DFT results

Formula; Space group; Case; Functional; Remark; Result
AlCuTi; Imma, orthorhombic; -; OFR2; -; theoretical band gap 0.00 eV
Cu5Mo; P-62m, hexagonal; on the lattice of MoPd5; DFT (r2SCAN); -; bulk modulus 52 GPa
C10H14N4O3; P-1, triclinic; at 2 GPa; rVV10; -; "distance from H to its farthest first-shell neighbor 1.091 Å; volumetric strain -9.596 %"
Sr4PBiS; I4mm, tetragonal; at 3 GPa; hybrid DFT (HSE06); -; volumetric strain -7.145 %
FeLuSr2O6; Fm-3m, cubic; -1% biaxial strain in the (001) plane; hybrid DFT (HSE06); not the ground state; theoretical band gap 1.72 eV
Tl2LaAcTe3Se; P1, triclinic; -; DFT (PBEsol); -; volume 36.0 Å³/atom
PtPu; Pm-3m, cubic; -; DFT (PBEsol); -; "mass density 17.71 g/cm³; average nearest-neighbor distance 2.990 Å; unit-cell parameter a 3.453 Å; shortest Pt–X distance (X any atom) 2.990 Å"
Zn2Hg4Se5Te; P3m1, trigonal; -; hybrid DFT (HSE06); doubtful: it includes the strain energy of another functional's geometry; ΔE_f -0.43 eV/atom